DFT results

compound; space group; system; functional; surface energy [J/m2]
silver aluminum sulfide(100) surface; Pna2₁; 13.2 Å slab; HSE06; 0.49